hybrid DFT (HSE06) run on RbLaAu₂Br₆ in R3, using the RbLaIn₂Br₆ cell parameters finished: computed direct gap E_g,dir = 3.047 eV
SCAN+rVV10 run on CdSnPAs in I2₁2₁2₁ finished: computed direct gap E_g,dir = 0.183 eV